Q: What does r²SCAN+rVV10 give for a 180° wall with an (110) wall plane in the polar o-phase (Pca2_1) of HfO2 (same tetragonal pattern on both sides of the wall, polar layers in register)?
A: The mean bond distance around Hf atoms at the domain wall is 2.168 angstrom and the avg. Hf bond length, DW migration TS is 2.153 angstrom.